Calculated properties

At the DFT-PBEsol level, the (110) facet of TaPd₅Zn₄ [P4/mmm, No. 123] (4.0-Å-thick slab) shows a N(E) within ~0.2 eV of EF of 0.583 states/eV per atom.
According to DFT-PBEsol, a (100)-cut slab of LaPtRhGe₂ (with a thickness of about 8 Å, orientation given in the ordered crystal's own axes) has a N(E) within ~0.2 eV of EF of 0.650 states/eV per atom.
At the DFT-PBEsol level, the (10-10) facet of La₃In₂Ga [P-3m1, No. 164] (9.4-Å-thick slab) shows a N(E) within ~0.2 eV of EF of 0.704 states/eV per atom.
According to DFT-r2SCAN, the (0001) facet of C40 NbSi₂ [P6₂22, No. 180] (6.6-Å-thick slab) has a N(E) within ~0.2 eV of EF of 0.821 states/eV per atom.
At the DFT-HSE06 level, the (11-20) facet of Y₂BiTe [R-3m, No. 166] (4.4-Å-thick slab) (remark: doubtful) shows a N(E) within ~0.2 eV of EF of 0.623 states/eV per atom.
According to DFT-r2SCAN, the (010) facet of Cs₂PdAuO₄ [Amm2, No. 38] (10.4-Å-thick slab) has a N(E) within ~0.2 eV of EF of 0.728 states/eV per atom.
At the DFT-PBEsol level, Sc₄HfNi₅ [P4/mmm, No. 123] shows a N(E) within ~0.2 eV of EF of 0.747 states/eV per atom, an isotropic shear modulus μ (Hill approximation) of 52.59 GPa, a Young's modulus E in the Hill approximation of 138.2 GPa, an elastic stiffness constant C11 of 192.3 GPa, an elastic stiffness constant C12 of 92.08 GPa and an elastic stiffness constant C13 of 86.71 GPa.
At the optB88-vdW level, the (101) facet of Ti₄IrRh [P4/mmm, No. 123] (11.6-Å-thick slab) shows a N(E) within ~0.2 eV of EF of 0.811 states/eV per atom.
At the DFT-r2SCAN level, a (110)-cut slab of NiAl₅ (around 8 angstroms thick, outermost aluminum swapped out for copper) shows a N(E) within ~0.2 eV of EF of 0.400 states/eV per atom.
According to GAM, TaSe4 [P4/mcc] has a N(E) within ~0.2 eV of EF of 0.257 states/eV per atom.
According to DFT-HSE06, the (101) facet of AgCuGa₄ [P4/mmm, No. 123] (10.2-Å-thick slab) has a N(E) within ~0.2 eV of EF of 0.292 states/eV per atom.
At the DFT (LDA) level, the (010) facet of Y₆Rh₅Cu [Cmmm, No. 65] (7.2-Å-thick slab) (remark: doubtful) shows a N(E) within ~0.2 eV of EF of 0.646 states/eV per atom.
At the DFT-r2SCAN level, Pt₂Ni₅Ga₂ [C2/m, No. 12] shows a N(E) within ~0.2 eV of EF of 1.076 states/eV per atom.
According to DFT-r2SCAN, the (100) facet of Zr₂Ni₂In [Cmmm, No. 65] (7.8-Å-thick slab) has a N(E) within ~0.2 eV of EF of 0.880 states/eV per atom.
At the DFT-PBEsol level, the (110) facet of MgNbCo₂ [Fm-3m, No. 225] (8.4-Å-thick slab) shows a N(E) within ~0.2 eV of EF of 0.885 states/eV per atom and a largest atomic spin magnetic moment of 0.000 μB.
According to HSE12s, Nb₅V [C2/m, No. 12] has a N(E) within ~0.2 eV of EF of 1.288 states/eV per atom.
At the BEEF-vdW level, Sc₄C₂F [R-3m, No. 166] shows a N(E) within ~0.2 eV of EF of 0.641 states/eV per atom.
According to DFT-HSE06, the (101) facet of Hf₅SnSb₂ [I4/mcm, No. 140] (7.5-Å-thick slab) has a N(E) within ~0.2 eV of EF of 0.685 states/eV per atom.
At the r2SCAN+D3(BJ)+SOC level, AgAl [P4/nmm, No. 129] shows a N(E) within ~0.2 eV of EF of 0.338 states/eV per atom.
According to DFT-r2SCAN, CrAl₄ [I4/m, No. 87] (remark: doubtful: it relaxed to a cell whose proportions differ from the given one's by over 8%) has a N(E) within ~0.2 eV of EF of 0.449 states/eV per atom, a DOS spin polarization near EF of -23.42 %, an isotropic shear modulus μ (Hill approximation) of 58.26 GPa, a Young's modulus E in the Hill approximation of 142.9 GPa, an elastic stiffness constant C11 of 174.3 GPa and an elastic stiffness constant C12 of 67.24 GPa.
At the optPBE-vdW level, the (11-20) facet of Ge₃Si₆C [R3m, No. 160] (7.5-Å-thick slab) (remark: doubtful: the cells may differ in a second way, such as a distortion that only some of them made, so their differences needn't come from the stated change) shows a N(E) within ~0.2 eV of EF of 0.215 states/eV per atom.
At the DFT-r2SCAN level, Co4ZnAl5 [P4/mmm] shows a N(E) within ~0.2 eV of EF of 0.463 states/eV per atom.
At the DFT-PBEsol level, the (100) facet of CaPtGeSi₂ [I4mm, No. 107] (6.4-Å-thick slab) (remark: doubtful) shows a N(E) within ~0.2 eV of EF of 0.525 states/eV per atom.
According to DFT-r2SCAN, Nb₄AlGeC₂ [P-6m2, No. 187] has a N(E) within ~0.2 eV of EF of 0.352 states/eV per atom.